Simulation summary

| formula | symmetry | functional | result |
|---|---|---|---|
| NbNiSi | #186 | PET-OMat-S (machine-learned potential) | elastic stiffness constant C44 107.1 GPa; Poisson's ratio (Hill) 0.301; longitudinal wave speed cL in a polycrystal 6.560 km s⁻¹; isotropic aggregate VS 3.497 km s⁻¹; Debye temperature from elastic constants 482.7 K |
| HfV3Al2C2 | #156 | PET-OMat-S (machine-learned potential) | elastic stiffness constant C44 120.1 GPa; Poisson's ratio (Hill) 0.210; longitudinal wave speed cL in a polycrystal 6.649 km s⁻¹; isotropic aggregate VS 4.027 km s⁻¹; Debye temperature from elastic constants 560.5 K |
| ordered In0.8Al0.2As0.2Sb0.8 | #160 | DFT (PBEsol) | elastic stiffness constant C44 20.06 GPa; Poisson's ratio (Hill) 0.295; empirical Vickers hardness estimate 3.345 GPa; longitudinal wave speed cL in a polycrystal 3.752 km s⁻¹; isotropic aggregate VS 2.024 km s⁻¹; Debye temperature from elastic constants 211.5 K |
| ZrTi2Al4 | #139 | PET-OMAD-S (machine-learned potential) | elastic stiffness constant C44 64.49 GPa; Poisson's ratio (Hill) 0.239; longitudinal wave speed cL in a polycrystal 6.689 km s⁻¹; isotropic aggregate VS 3.915 km s⁻¹; Debye temperature from elastic constants 503.9 K |
| Ba2AgSb | #160 | PET-OMat-S (machine-learned potential) | elastic stiffness constant C44 6.95 GPa; Poisson's ratio (Hill) 0.300; longitudinal wave speed cL in a polycrystal 2.410 km s⁻¹; isotropic aggregate VS 1.289 km s⁻¹; Debye temperature from elastic constants 120.0 K |
| InAl5P3Bi3 | #156 | PET-MAD-S 1.6 (machine-learned potential) | elastic stiffness constant C44 25.48 GPa; Poisson's ratio (Hill) 0.292; longitudinal wave speed cL in a polycrystal 4.267 km s⁻¹; isotropic aggregate VS 2.313 km s⁻¹; Debye temperature from elastic constants 257.0 K |
| Sc3MoRu4 | #123 | SevenNet-0 (machine-learned potential) | elastic stiffness constant C44 40.79 GPa; Poisson's ratio (Hill) 0.391; longitudinal wave speed cL in a polycrystal 5.400 km s⁻¹; isotropic aggregate VS 2.283 km s⁻¹; Debye temperature from elastic constants 304.2 K |
| PtS | #131 | DFT (r2SCAN) | elastic stiffness constant C44 29.11 GPa; Poisson's ratio (Hill) 0.386; longitudinal wave speed cL in a polycrystal 4.363 km s⁻¹; isotropic aggregate VS 1.878 km s⁻¹; Debye temperature from elastic constants 238.1 K |